DFT results

At the r²SCAN+rVV10 level, CoNiSn4 (R-3m) shows a theoretical Eg of 0.0 eV.
According to rVV10, Ti2MnTe6 (C2/m) has a lowest q = 0 optical phonon frequency ν_opt (minus sign if imaginary) of 48.32 1/cm.